| crystal | space group | system | functional | result |
|---|---|---|---|---|
| lithium chromium telluride (LiCr2Te4) | C2/m, monoclinic | (100) surface plane | r²SCAN | WF 4.2 eV |
| L10 MnIr | P4/mmm | - | r²SCAN | volumetric mass density 15.14 g/cc; energy relative to competing phases -132 meV per atom; atomization energy per atom 5.65 eV per atom; total DOS at the Fermi energy 0.47 per eV per atom |